DFT results

formula; symmetry; system; functional; result
ordered SnSe0.75S0.25; C2, #5; -; PBEsol; mean atomic volume 25.9 Å³/atom
LaY5Bi6; C2/m, #12; -2.4% uniaxial strain along [100]; WC; electronic density of states near the Fermi level (within about 0.4 eV) 0.181 states/eV per atom